Simulation summary

Crystal & Case & Functional & Remark & Result \\
\hline
Si(111) with one H on each top Si atom & etch step (*Si)3SiH + Cl2(g) → (*Si)3SiCl + HCl(g) (Cl2 replacing H), 1.15 nm² cell & r2SCAN+rVV10 & - & zero-point correction to the activation barrier from the adsorbed state -0.05 eV; zero-point energy correction to the transition-state energy, relative to the separated reactants -0.04 eV; zero-point correction to the adsorption energy before reaction 0.01 eV; difference in zero-point vibrational energy between the separated products and the separated reactants -0.02 eV \\
amorphous SiO2 with a surface OH concentration of 4.1 × 10¹⁴ cm⁻² & etch step (*O)3SiF + NH3(g) → (*O)2SiF(NH2) + *OH (NH3 breaking the Si-O back bond), at the Si that starts bonded to F at 1.58, O at 1.60, O at 1.61 and O at 1.63 Å, whose 1.61 Å bond breaks, 1.45 nm² cell & r2SCAN+rVV10 & one patch of a glass that a learned potential made; one site of one small amorphous model; the reference surface relaxed to a lower form; the surface is metastable, as it has a lower form & ZPE correction to the activation energy from the adsorbed state 0.01 eV; ZPE correction to the transition-state energy relative to the separated reactants 0.12 eV; ZPE correction to the reactant adsorption energy 0.1 eV; ΔZPE of reaction, from isolated reactants to product 0.08 eV \\